Computed values

r2SCAN meta-GGA gives Al3In2N5 (P21) a magnetic moment of 0.0 μB per atom.
r2SCAN meta-GGA predicts that TiY2Na3Se6 (P-3m1) (remark: the magnetic order is undecided) has a magnetic moment of 0.0 μB per atom.
r2SCAN meta-GGA gives LaSr2Si (P42/n) a magnetic moment of 0.0 μB per atom.
r2SCAN meta-GGA gives BeP2S6 (Fdd2) a magnetic moment of 0.0 μB per atom.
r2SCAN+rVV10 gives BiW (P2/m) a magnetic moment of 0.0 μB per atom.
r2SCANh gives BaCo2O3 (Fdd2) a magnetic moment of 0.0 μB per atom.
r2SCAN+U gives Mg4CuO5 (C2/m) a magnetic moment of 0.0 μB per atom.
r2SCAN meta-GGA predicts that SrLa5Ni2N6 (P4/mmm) (remark: the magnetic order is undecided) has a magnetic moment of 0.0 μB per atom.
r2SCAN+rVV10 predicts that Sn3SiO5 (P21) has a magnetic moment of 0.0 μB per atom.
r2SCAN meta-GGA predicts that NaWSi2 (C2/m) has a magnetic moment of 0.0 μB per atom.
r2SCAN+U gives MnNaF3 (Pnma) a magnetic moment of 0.0 μB per atom.
r2SCAN meta-GGA predicts that HfY3SrN5 (C2/m) has a magnetic moment of 0.0 μB per atom.